H transport along the (10-11)/[1-210] symmetric tilt grain boundary in hexagonal close-packed Ti; RPBE (remark: the same calculation in r2SCAN missed its lab check); energy of substitutional H relative to the lowest-energy H configuration there 1.14 eV; relative energy of interstitial H, referenced to the most stable H state there 0.00 eV
interphase-boundary diffusion of H along coincidence-matched Mo(110)/Ta-terminated WC-prototype TaN(0001), matched at 15:14 surface cells, rotated by 0.4°, TaN strained by 1.4% and -0.7%; DFT (r2SCAN) (remark: this method missed its lab check; an idealized interface); energy of substitutional H relative to the lowest-energy H configuration there 2.54 eV; relative energy of interstitial H, referenced to the most stable H state there 0.00 eV